Computed values

Within rev-vdW-DF2, ordered Sn₀.₄Si₀.₁Ge₀.₅ (R3m, no. 160) is found to have an enthalpy of formation of 0.11 eV per atom. Within PBE+D3, the calcium bismuth oxide CaBi₂O₄ (Imma, no. 74) is found to have a calculated width of the largest electronic gap close to EF of 1.717 eV and a calculated HOMO-LUMO gap of 1.717 eV.